We ran MACE-MPA-0 (machine-learned potential) on rhombohedral ordered Mg₀.₅Zn₀.₅Lu₂Pd in R-3m, no. 166 (+2.4% biaxial strain in the (0001) plane, other dimensions held) and found that its E_strain is 12.99 meV per atom and its average in-plane normal stress (+ tensile, − compressive) is 3.705 GPa.
When rhombohedral ordered In₀.₄Ga₀.₂Al₀.₄As in R3m, no. 160 (-3% biaxial strain in the (11-20) plane, other dimensions held) is calculated with CHGNet 0.3.0 (machine-learned potential), the E_strain is 15.48 meV per atom and the average in-plane normal stress (+ tensile, − compressive) is -3.489 GPa.
When Ta2CrC3 in Immm (-2% biaxial strain in the (001) plane) is calculated with MACE-MPA-0 (machine-learned potential), the E_strain is 14.34 meV per atom and the average in-plane normal stress (+ tensile, − compressive) is -11.43 GPa.
When monoclinic HfO2 in P21/c (-0.75% biaxial strain in the (001) plane) is calculated with GGA-PBEsol, the E_strain is 1.894 meV per atom and the average in-plane normal stress (+ tensile, − compressive) is -3.357 GPa.
We ran PET-MAD-S 1.6 (machine-learned potential) on GaAlSb2 in P3m1 (+0.75% uniaxial strain along [11-20]) and found that its E_strain is 0.419 meV per atom and its σ (uniaxial, tension positive) is 0.606 GPa.
We ran GGA-PBEsol on rhombohedral barium titanate (-4.5% uniaxial strain along [0001], other dimensions held) and found that its E_strain is 23.88 meV per atom and its σ (uniaxial, tension positive) is -14.13 GPa.
When orthorhombic WSnO₄ in Pnna, no. 52 (-1.2% biaxial strain in the (010) plane) is calculated with CHGNet 0.3.0 (machine-learned potential), the E_strain is 2.289 meV per atom and the average in-plane normal stress (+ tensile, − compressive) is -2.056 GPa.
We ran MACE-MPA-0+D3(BJ) (machine-learned potential) on Rb2PtCl4 in P4/mmm (+1% uniaxial strain along [110]) and found that its E_strain is 0.168 meV per atom and its σ (uniaxial, tension positive) is 0.168 GPa.
We ran GGA-PBEsol on rhombohedral ordered InP₀.₈₇₅As₀.₁₂₅ in R3, no. 146 (-3.6% uniaxial strain along [0001], other dimensions held) and found that its E_strain is 11.96 meV per atom and its σ (uniaxial, tension positive) is -4.340 GPa.
When hexagonal ordered W₀.₂₅Mo₀.₇₅Se₂ in P-6m2, no. 187 (+1.5% biaxial strain in the (0001) plane) is calculated with DFT-LDA, the E_strain is 5.951 meV per atom and the average in-plane normal stress (+ tensile, − compressive) is 3.392 GPa.
We ran MACE-MPA-0 (machine-learned potential) on orthorhombic TaV₃O₈ in Amm2, no. 38 (-1% uniaxial strain along [010]) and found that its E_strain is 0.489 meV per atom and its σ (uniaxial, tension positive) is -1.183 GPa.
We ran PET-MAD-S 1.6 (machine-learned potential) on hexagonal zinc sulfide (+1% biaxial strain in the (0001) plane) and found that its E_strain is 1.816 meV per atom and its average in-plane normal stress (+ tensile, − compressive) is 1.469 GPa.
When monoclinic Na₂Cu₄S₃ in C2/m, no. 12 (+2.4% biaxial strain in the (010) plane) is calculated with r2SCAN meta-GGA, the E_strain is 5.894 meV per atom and the average in-plane normal stress (+ tensile, − compressive) is 2.253 GPa.
We ran SevenNet-0+D3(BJ) (machine-learned potential) on rhombohedral NaBiO₂ in R-3m, no. 166 (+4.5% biaxial strain in the (10-10) plane, other dimensions held) and found that its E_strain is 25.84 meV per atom and its average in-plane normal stress (+ tensile, − compressive) is 5.653 GPa.
We ran PBE+D3(BJ) on trigonal ordered W₀.₅Mo₀.₅SSe in P3m1, no. 156 (-1.5% biaxial strain in the (0001) plane) and found that its E_strain is 6.933 meV per atom and its average in-plane normal stress (+ tensile, − compressive) is -4.109 GPa.
When α-GaAsO4 in P3121 (-1% biaxial strain in the (0001) plane) is calculated with SevenNet-l3i5 (machine-learned potential), the E_strain is 0.537 meV per atom and the average in-plane normal stress (+ tensile, − compressive) is -0.597 GPa.
When tetragonal VMoZn₆ in P4/mmm, no. 123 (+1.6% biaxial strain in the (100) plane) is calculated with PET-MAD-S 1.6 (machine-learned potential), the E_strain is 4.271 meV per atom and the average in-plane normal stress (+ tensile, − compressive) is 3.094 GPa.
We ran PET-MAD-S 1.6 (machine-learned potential) on monoclinic ZrTa₂Mo₃C₆ in P2/m, no. 10 (+1.6% biaxial strain in the (001) plane) and found that its E_strain is 6.426 meV per atom and its average in-plane normal stress (+ tensile, − compressive) is 6.106 GPa.
We ran r²SCAN+D3(BJ) on monoclinic ordered WSe₁.₅S₀.₅ in Cm, no. 8 (+2.4% biaxial strain in the (001) plane, other dimensions held) and found that its E_strain is 17.52 meV per atom and its average in-plane normal stress (+ tensile, − compressive) is 5.683 GPa.
We ran GFN1-xTB (tight binding) on orthorhombic Sn₂Si₃CGe₄ in Imm2, no. 44 (-1% biaxial strain in the (001) plane) and found that its E_strain is 1.508 meV per atom and its average in-plane normal stress (+ tensile, − compressive) is -1.063 GPa.
We ran GGA-PBEsol on C3Si2 in R3m (-3% biaxial strain in the (11-20) plane, other dimensions held) and found that its E_strain is 35.12 meV per atom and its average in-plane normal stress (+ tensile, − compressive) is -20.30 GPa.
We ran GGA-PBEsol on orthorhombic In₂AlN₃ in Imm2, no. 44 (-2.4% uniaxial strain along [001]) and found that its E_strain is 2.539 meV per atom and its σ (uniaxial, tension positive) is -2.335 GPa.
When hexagonal SrAgAs in P6₃/mmc, no. 194 (-2.4% uniaxial strain along [1-100]) is calculated with DFT-LDA, the E_strain is 5.248 meV per atom and the σ (uniaxial, tension positive) is -3.001 GPa.
We ran PET-OMat-S (machine-learned potential) on La3LuO6 in Pm (+5.4% shear strain between [001] and [010]) and found that its E_strain is 6.356 meV per atom and its shear stress σ_s is 2.336 GPa.